DFT results

r2SCAN predicts that an O atom (neighbours Ga at 1.87 Å (which has 4 O), Zn at 2.13 Å (4 O), In at 2.20 Å (5 O), In at 2.26 Å (4 O); 2.77 Å from the defect) at an O vacancy (charge +1; the missing O was bonded to 2 In and 1 Zn; nearest metals In at 2.1 Å, In at 2.3 Å, Zn at 2.3 Å, In at 3.0 Å and In at 3.2 Å) in amorphous In-Ga-Zn oxide (In:Ga:Zn = 2:1:3) (remark: not checked against measurements; a learned potential made the glass; this form is never the stable one in HSE06) has an isotropic hyperfine interaction constant of the ¹⁷O nucleus of -59.1 MHz, a smallest-magnitude ¹⁷O A-tensor principal component of -49.1 MHz, a ¹⁷O hyperfine coupling A_yy (intermediate-magnitude principal value) of -49.2 MHz and a largest-magnitude principal value of the ¹⁷O hyperfine tensor of -78.9 MHz. HSE06 on r2SCAN geometries gives an O atom (neighbours Ga at 1.89 Å (which has 3 O), In at 2.15 Å (6 O), Zn at 2.16 Å (5 O), In at 2.30 Å (6 O); 3.28 Å from the defect) at an O vacancy (charge +1; the missing O was bonded to 1 Ga and 2 Zn; nearest metals Ga at 1.8 Å, Zn at 2.1 Å, Zn at 2.1 Å, Zn at 3.2 Å and Zn at 3.5 Å) in a-InGaZnO4 cooled at a rate of 3 × 10¹² K/s (remark: not checked against measurements; a learned potential made the glass; this form is never the stable one in HSE06) an isotropic hyperfine interaction constant of the ¹⁷O nucleus of -34.3 MHz, a smallest-magnitude ¹⁷O A-tensor principal component of -24.6 MHz, a ¹⁷O hyperfine coupling A_yy (intermediate-magnitude principal value) of -25.0 MHz and a largest-magnitude principal value of the ¹⁷O hyperfine tensor of -53.2 MHz. HSE06 on r2SCAN geometries predicts that an O atom (neighbours Zn at 1.97 Å (which has 4 O), In at 2.15 Å (4 O), In at 2.23 Å (6 O), Ga at 2.28 Å (5 O); 2.28 Å from the defect) at an O vacancy (charge +1; the missing O was bonded to 1 In and 2 Zn; nearest metals Zn at 1.8 Å, In at 1.8 Å, Zn at 1.9 Å, Ga at 3.5 Å and Ga at 3.7 Å) in amorphous In-Ga-Zn oxide (In:Ga:Zn = 1:2:1) (remark: not checked against measurements; a learned potential made the glass; this form is never the stable one in HSE06) has an isotropic hyperfine interaction constant of the ¹⁷O nucleus of -91.0 MHz, a smallest-magnitude ¹⁷O A-tensor principal component of -75.0 MHz, a ¹⁷O hyperfine coupling A_yy (intermediate-magnitude principal value) of -75.0 MHz and a largest-magnitude principal value of the ¹⁷O hyperfine tensor of -124 MHz. HSE06 on r2SCAN geometries predicts that an O atom (neighbours Ga at 1.82 Å (which has 3 O), Ga at 1.85 Å (4 O), Zn at 2.10 Å (4 O); 1.46 Å from the defect) at an O vacancy (charge +1; the missing O was bonded to 3 Ga; nearest metals Ga at 1.8 Å, Ga at 2.0 Å, Ga at 2.1 Å, Zn at 3.3 Å and Zn at 3.6 Å) in amorphous Ga-Zn-O with Ga:Zn = 1:1 (remark: not checked against measurements; a learned potential made the glass; this form is never the stable one in HSE06) has an isotropic hyperfine interaction constant of the ¹⁷O nucleus of -54.6 MHz, a smallest-magnitude ¹⁷O A-tensor principal component of -37.3 MHz, a ¹⁷O hyperfine coupling A_yy (intermediate-magnitude principal value) of -38.1 MHz and a largest-magnitude principal value of the ¹⁷O hyperfine tensor of -88.5 MHz. r2SCAN gives an O atom (neighbours Ga at 1.84 Å (which has 3 O), Ga at 1.88 Å (4 O), Ga at 2.01 Å (5 O); 3.0 Å from the defect) at an O vacancy (charge +1; the missing O was bonded to 3 Ga; nearest metals Ga at 2.0 Å, Ga at 2.1 Å, Ga at 2.4 Å, Ga at 2.8 Å and Ga at 3.3 Å) in amorphous In-Ga oxide (In:Ga = 1:2) (remark: not checked against measurements; a learned potential made the glass; this form is never the stable one in HSE06) an isotropic hyperfine interaction constant of the ¹⁷O nucleus of -42.8 MHz, a smallest-magnitude ¹⁷O A-tensor principal component of -34.5 MHz, a ¹⁷O hyperfine coupling A_yy (intermediate-magnitude principal value) of -34.8 MHz and a largest-magnitude principal value of the ¹⁷O hyperfine tensor of -59.0 MHz. LAK on r2SCAN geometries gives an O atom (neighbours Ga at 1.82 Å (which has 3 O), Ga at 1.93 Å (4 O), Zn at 2.11 Å (4 O); 1.92 Å from the defect) at an O vacancy (charge +1; the missing O was bonded to 3 Ga; nearest metals Ga at 1.7 Å, Ga at 1.8 Å, Ga at 1.9 Å, Zn at 3.5 Å and Zn at 3.5 Å) in In-Ga-Zn oxide (amorphous, 1:3:2 metal atomic ratio) (remark: not checked against measurements; a learned potential made the glass; this form is never the stable one in HSE06) an isotropic hyperfine interaction constant of the ¹⁷O nucleus of -61.2 MHz, a smallest-magnitude ¹⁷O A-tensor principal component of -45.1 MHz, a ¹⁷O hyperfine coupling A_yy (intermediate-magnitude principal value) of -46.1 MHz and a largest-magnitude principal value of the ¹⁷O hyperfine tensor of -92.5 MHz. LAK on r2SCAN geometries gives an O atom (neighbours Zn at 1.95 Å (which has 5 O), In at 2.09 Å (4 O), In at 2.21 Å (6 O); 2.86 Å from the defect) at an O vacancy (charge +1; the missing O was bonded to 3 In and 1 Zn; nearest metals In at 2.2 Å, In at 2.2 Å, Zn at 2.7 Å, In at 2.8 Å and Zn at 3.7 Å) in In-Ga-Zn oxide (amorphous, 10:1:1 metal atomic ratio) (remark: not checked against measurements; a learned potential made the glass; this form is never the stable one in HSE06) an isotropic hyperfine interaction constant of the ¹⁷O nucleus of -75.0 MHz, a smallest-magnitude ¹⁷O A-tensor principal component of -57.0 MHz, a ¹⁷O hyperfine coupling A_yy (intermediate-magnitude principal value) of -57.0 MHz and a largest-magnitude principal value of the ¹⁷O hyperfine tensor of -110 MHz. r2SCAN predicts that an O atom (neighbours Zn at 1.99 Å (which has 4 O), Zn at 2.06 Å (4 O), In at 2.10 Å (5 O), In at 2.12 Å (4 O); 2.98 Å from the defect) at an O vacancy holding one H (charge 0; as H on metal; the missing O was bonded to 1 In and 3 Zn; nearest metals Zn at 1.7 Å, In at 1.9 Å, Zn at 2.1 Å, Zn at 2.6 Å and Zn at 3.5 Å) in In-Ga-Zn oxide (amorphous, 1:1:2 metal atomic ratio) (remark: not checked against measurements; a learned potential made the glass; it may ionize in a larger cell; this form is never the stable one in HSE06) has an isotropic hyperfine interaction constant of the ¹⁷O nucleus of -50.7 MHz, a smallest-magnitude ¹⁷O A-tensor principal component of -42.6 MHz, a ¹⁷O hyperfine coupling A_yy (intermediate-magnitude principal value) of -42.8 MHz and a largest-magnitude principal value of the ¹⁷O hyperfine tensor of -66.5 MHz. LAK on r2SCAN geometries predicts that an O atom (neighbours Ga at 1.82 Å (which has 3 O), Ga at 2.01 Å (5 O), In at 2.28 Å (6 O), Zn at 2.28 Å (4 O); 5.49 Å from the defect) at an O vacancy (charge +1; the missing O was bonded to 1 Ga and 3 Zn; nearest metals Zn at 2.1 Å, Zn at 2.2 Å, Zn at 2.5 Å, Ga at 2.5 Å and Ga at 3.1 Å) in In-Ga-Zn oxide (amorphous, 1:3:6 metal atomic ratio) (remark: not checked against measurements; a learned potential made the glass; this form is never the stable one in HSE06) has an isotropic hyperfine interaction constant of the ¹⁷O nucleus of -24.3 MHz, a smallest-magnitude ¹⁷O A-tensor principal component of -12.3 MHz, a ¹⁷O hyperfine coupling A_yy (intermediate-magnitude principal value) of -12.7 MHz and a largest-magnitude principal value of the ¹⁷O hyperfine tensor of -47.8 MHz. HSE06 on r2SCAN geometries gives an O atom (neighbours Ga at 1.84 Å (which has 4 O), In at 2.20 Å (5 O), In at 2.54 Å (6 O), In at 2.59 Å (5 O); 2.28 Å from the defect) at an O vacancy (charge +1; the missing O was bonded to 3 In and 1 Ga; nearest metals In at 1.9 Å, In at 2.1 Å, Ga at 2.2 Å, In at 2.7 Å and Ga at 3.3 Å) in amorphous In-Ga-O with In:Ga = 2:1 (remark: not checked against measurements; a learned potential made the glass; this form is never the stable one in HSE06) an isotropic hyperfine interaction constant of the ¹⁷O nucleus of -45.7 MHz, a smallest-magnitude ¹⁷O A-tensor principal component of -35.3 MHz, a ¹⁷O hyperfine coupling A_yy (intermediate-magnitude principal value) of -35.5 MHz and a largest-magnitude principal value of the ¹⁷O hyperfine tensor of -66.2 MHz. r2SCAN predicts that an O atom (neighbours Ga at 1.85 Å (which has 4 O), Ga at 1.98 Å (5 O), Ga at 2.02 Å (4 O); 2.79 Å from the defect) at an O vacancy holding one H (charge 0; as H on metal; the missing O was bonded to 3 Ga; nearest metals Ga at 1.8 Å, Ga at 2.0 Å, Ga at 2.1 Å, Ga at 3.2 Å and Ga at 3.4 Å) in amorphous Ga2O3 (remark: not checked against measurements; a learned potential made the glass; this form is never the stable one in HSE06) has an isotropic hyperfine interaction constant of the ¹⁷O nucleus of -102 MHz, a smallest-magnitude ¹⁷O A-tensor principal component of -74.0 MHz, a ¹⁷O hyperfine coupling A_yy (intermediate-magnitude principal value) of -75.0 MHz and a largest-magnitude principal value of the ¹⁷O hyperfine tensor of -157 MHz. LAK on r2SCAN geometries gives an O atom (neighbours Zn at 1.90 Å (which has 4 O), Zn at 1.93 Å (4 O), Zn at 2.05 Å (4 O), In at 2.30 Å (5 O); 2.5 Å from the defect) at interstitial H (charge 0; as H on metal; nearest metals Zn at 1.8 Å, In at 2.0 Å, Zn at 2.8 Å, Zn at 2.9 Å and Zn at 3.0 Å) in amorphous In-Zn-O with In:Zn = 1:5 (remark: a learned potential made the glass; the structure isn't a minimum in HSE06; this form is never the stable one in HSE06) an isotropic hyperfine interaction constant of the ¹⁷O nucleus of -30.9 MHz, a smallest-magnitude ¹⁷O A-tensor principal component of -18.4 MHz, a ¹⁷O hyperfine coupling A_yy (intermediate-magnitude principal value) of -18.5 MHz and a largest-magnitude principal value of the ¹⁷O hyperfine tensor of -55.7 MHz. r2SCAN predicts that an O atom (neighbours Zn at 1.95 Å (which has 4 O), Zn at 1.98 Å (5 O), Zn at 2.03 Å (4 O), In at 2.17 Å (5 O); 2.93 Å from the defect) at an O vacancy (charge +1; the missing O was bonded to 1 In, 1 Ga and 2 Zn; nearest metals Ga at 1.6 Å, In at 2.1 Å, Zn at 2.2 Å, Zn at 2.9 Å and Zn at 2.9 Å) in In-Ga-Zn oxide (amorphous, 5:1:6 metal atomic ratio) (remark: not checked against measurements; a learned potential made the glass; it may ionize in a larger cell; this form is never the stable one in HSE06) has an isotropic hyperfine interaction constant of the ¹⁷O nucleus of -53.0 MHz, a smallest-magnitude ¹⁷O A-tensor principal component of -39.6 MHz, a ¹⁷O hyperfine coupling A_yy (intermediate-magnitude principal value) of -39.8 MHz and a largest-magnitude principal value of the ¹⁷O hyperfine tensor of -79.6 MHz. HSE06 on r2SCAN geometries gives an O atom (neighbours Zn at 1.96 Å (which has 4 O), Zn at 1.98 Å (4 O), Zn at 1.98 Å (4 O), Zn at 2.07 Å (4 O); 2.46 Å from the defect) with the most spin in its sphere at interstitial H (charge 0; as H on metal; nearest metals Zn at 1.7 Å, Zn at 1.8 Å, Zn at 3.1 Å, Zn at 3.3 Å and Ga at 3.3 Å) in amorphous Ga-Zn oxide (Ga:Zn = 1:5) (remark: a learned potential made the glass; the structure isn't a minimum in HSE06; this form is never the stable one in HSE06) an isotropic hyperfine interaction constant of the ¹⁷O nucleus of -27.0 MHz, a smallest-magnitude ¹⁷O A-tensor principal component of 14.0 MHz, a ¹⁷O hyperfine coupling A_yy (intermediate-magnitude principal value) of 15.0 MHz and a largest-magnitude principal value of the ¹⁷O hyperfine tensor of -112 MHz. r2SCAN predicts that an O atom (neighbours Ga at 1.85 Å (which has 4 O), Ga at 1.90 Å (3 O), Ga at 1.96 Å (5 O); 3.2 Å from the defect) at an O vacancy holding one H (charge 0; as H on metal; the missing O was bonded to 1 In and 3 Ga; nearest metals Ga at 1.9 Å, Ga at 2.1 Å, In at 2.3 Å, Ga at 2.3 Å and In at 3.5 Å) in amorphous In-Ga-O with In:Ga = 1:5 (remark: not checked against measurements; a learned potential made the glass; it may ionize in a larger cell; this form is never the stable one in HSE06) has an isotropic hyperfine interaction constant of the ¹⁷O nucleus of -109 MHz, a smallest-magnitude ¹⁷O A-tensor principal component of -100 MHz, a ¹⁷O hyperfine coupling A_yy (intermediate-magnitude principal value) of -101 MHz and a largest-magnitude principal value of the ¹⁷O hyperfine tensor of -127 MHz. LAK on r2SCAN geometries predicts that an O atom (neighbours Ga at 2.00 Å (which has 4 O), Ga at 2.12 Å (5 O), In at 2.21 Å (5 O), In at 2.32 Å (6 O); 2.07 Å from the defect) at an O vacancy (charge +1; the missing O was bonded to 3 In and 1 Ga; nearest metals Ga at 2.1 Å, In at 2.1 Å, In at 2.3 Å, In at 2.5 Å and Ga at 3.3 Å) in amorphous In-Ga-O with In:Ga = 1:1 (remark: not checked against measurements; a learned potential made the glass; this form is never the stable one in HSE06) has an isotropic hyperfine interaction constant of the ¹⁷O nucleus of -69.1 MHz, a smallest-magnitude ¹⁷O A-tensor principal component of -60.4 MHz, a ¹⁷O hyperfine coupling A_yy (intermediate-magnitude principal value) of -60.5 MHz and a largest-magnitude principal value of the ¹⁷O hyperfine tensor of -86.4 MHz. r2SCAN predicts that an O atom (neighbours In at 2.05 Å (which has 5 O), In at 2.06 Å (5 O), In at 2.17 Å (6 O); 2.97 Å from the defect) at an O vacancy (charge +1; the missing O was bonded to 3 In and 1 Ga; nearest metals In at 1.9 Å, Ga at 2.2 Å, In at 2.7 Å, In at 3.4 Å and In at 3.6 Å) in In-Ga-Zn oxide (amorphous, 2:1:1 metal atomic ratio) (remark: not checked against measurements; a learned potential made the glass; this form is never the stable one in HSE06) has an isotropic hyperfine interaction constant of the ¹⁷O nucleus of -61.9 MHz, a smallest-magnitude ¹⁷O A-tensor principal component of -50.5 MHz, a ¹⁷O hyperfine coupling A_yy (intermediate-magnitude principal value) of -50.9 MHz and a largest-magnitude principal value of the ¹⁷O hyperfine tensor of -84.2 MHz. r2SCAN predicts that an O atom (neighbours Zn at 1.93 Å (which has 3 O), Zn at 2.02 Å (4 O), Zn at 2.05 Å (4 O), In at 2.09 Å (5 O); 2.41 Å from the defect) at interstitial H (charge 0; as H on metal; nearest metals Zn at 1.7 Å, Zn at 1.8 Å, Zn at 2.5 Å, Zn at 2.8 Å and Zn at 2.8 Å) in amorphous In-Zn-O with In:Zn = 1:3 (remark: a learned potential made the glass; the structure isn't a minimum in HSE06; this form is never the stable one in HSE06) has an isotropic hyperfine interaction constant of the ¹⁷O nucleus of -16.6 MHz, a smallest-magnitude ¹⁷O A-tensor principal component of -3.9 MHz, a ¹⁷O hyperfine coupling A_yy (intermediate-magnitude principal value) of -4.0 MHz and a largest-magnitude principal value of the ¹⁷O hyperfine tensor of -41.9 MHz. r2SCAN gives an O atom (neighbours Ga at 1.83 Å (which has 3 O), Ga at 1.90 Å (4 O), In at 2.48 Å (6 O); 3.06 Å from the defect) at an O vacancy holding one H (charge 0; as H on metal; the missing O was bonded to 1 In and 2 Ga; nearest metals Ga at 1.8 Å, Ga at 1.9 Å, In at 2.2 Å, Ga at 3.5 Å and Ga at 3.8 Å) in In-Ga-Zn oxide (amorphous, 2:3:1 metal atomic ratio) (remark: not checked against measurements; a learned potential made the glass; this form is never the stable one in HSE06) an isotropic hyperfine interaction constant of the ¹⁷O nucleus of -35.7 MHz, a smallest-magnitude ¹⁷O A-tensor principal component of -20.0 MHz, a ¹⁷O hyperfine coupling A_yy (intermediate-magnitude principal value) of -20.7 MHz and a largest-magnitude principal value of the ¹⁷O hyperfine tensor of -66.3 MHz. LAK on r2SCAN geometries gives an O atom (neighbours Ga at 1.85 Å (which has 3 O), Ga at 1.85 Å (4 O), Zn at 1.94 Å (3 O); 2.44 Å from the defect) at an O vacancy (charge +1; the missing O was bonded to 3 Ga and 1 Zn; nearest metals Ga at 1.6 Å, Zn at 2.2 Å, Ga at 2.5 Å, Ga at 2.5 Å and Ga at 3.2 Å) in amorphous Ga-Zn oxide (Ga:Zn = 5:1) (remark: not checked against measurements; a learned potential made the glass; this form is never the stable one in HSE06) an isotropic hyperfine interaction constant of the ¹⁷O nucleus of -82.0 MHz, a smallest-magnitude ¹⁷O A-tensor principal component of -70.0 MHz, a ¹⁷O hyperfine coupling A_yy (intermediate-magnitude principal value) of -71.0 MHz and a largest-magnitude principal value of the ¹⁷O hyperfine tensor of -104 MHz. r2SCAN predicts that an O atom (neighbours Ga at 1.88 Å (which has 4 O), Ga at 2.00 Å (5 O), Ga at 2.14 Å (6 O); 2.95 Å from the defect) at an O vacancy (charge +1; the missing O was bonded to 1 In and 1 Ga; nearest metals Ga at 1.9 Å, In at 1.9 Å, Ga at 2.7 Å, Zn at 3.0 Å and Ga at 3.6 Å) in In-Ga-Zn oxide (amorphous, 1:4:1 metal atomic ratio) (remark: not checked against measurements; a learned potential made the glass; this form is never the stable one in HSE06) has an isotropic hyperfine interaction constant of the ¹⁷O nucleus of -28.8 MHz, a smallest-magnitude ¹⁷O A-tensor principal component of -20.3 MHz, a ¹⁷O hyperfine coupling A_yy (intermediate-magnitude principal value) of -20.4 MHz and a largest-magnitude principal value of the ¹⁷O hyperfine tensor of -45.7 MHz. HSE06 on r2SCAN geometries predicts that an O atom (neighbours In at 2.07 Å (which has 4 O), In at 2.11 Å (4 O), In at 2.29 Å (6 O); 3.65 Å from the defect) at an O vacancy (charge +1; the missing O was bonded to 1 In, 2 Ga and 1 Zn; nearest metals In at 2.0 Å, Ga at 2.0 Å, Zn at 2.5 Å, Ga at 2.5 Å and Ga at 3.5 Å) in In-Ga-Zn oxide (amorphous, 3:2:1 metal atomic ratio) (remark: not checked against measurements; a learned potential made the glass; this form is never the stable one in HSE06) has an isotropic hyperfine interaction constant of the ¹⁷O nucleus of -26.1 MHz, a smallest-magnitude ¹⁷O A-tensor principal component of -11.0 MHz, a ¹⁷O hyperfine coupling A_yy (intermediate-magnitude principal value) of -11.4 MHz and a largest-magnitude principal value of the ¹⁷O hyperfine tensor of -56.0 MHz. HSE06 on r2SCAN geometries gives an O atom (neighbours Ga at 1.88 Å (which has 4 O), Ga at 1.88 Å (3 O), In at 2.13 Å (6 O); 2.85 Å from the defect) at an O vacancy (charge +1; the missing O was bonded to 2 In and 1 Ga; nearest metals Ga at 1.8 Å, In at 2.1 Å, In at 2.7 Å, In at 2.9 Å and In at 3.7 Å) in amorphous In-Ga oxide (In:Ga = 3:1) (remark: not checked against measurements; a learned potential made the glass; this form is never the stable one in HSE06) an isotropic hyperfine interaction constant of the ¹⁷O nucleus of -64.7 MHz, a smallest-magnitude ¹⁷O A-tensor principal component of -52.3 MHz, a ¹⁷O hyperfine coupling A_yy (intermediate-magnitude principal value) of -52.6 MHz and a largest-magnitude principal value of the ¹⁷O hyperfine tensor of -89.3 MHz. LAK on r2SCAN geometries gives an O atom (neighbours Zn at 1.93 Å (which has 3 O), In at 2.18 Å (5 O), In at 2.22 Å (5 O), In at 2.24 Å (5 O); 2.61 Å from the defect) at an O vacancy (charge +1; the missing O was bonded to 2 In and 2 Zn; nearest metals Zn at 2.0 Å, Zn at 2.0 Å, In at 2.5 Å, In at 2.7 Å and Zn at 2.8 Å) in In-Ga-Zn oxide (amorphous, 5:1:3 metal atomic ratio) (remark: not checked against measurements; a learned potential made the glass; it may ionize in a larger cell; this form is never the stable one in HSE06) an isotropic hyperfine interaction constant of the ¹⁷O nucleus of -48.1 MHz, a smallest-magnitude ¹⁷O A-tensor principal component of -41.4 MHz, a ¹⁷O hyperfine coupling A_yy (intermediate-magnitude principal value) of -41.4 MHz and a largest-magnitude principal value of the ¹⁷O hyperfine tensor of -61.5 MHz.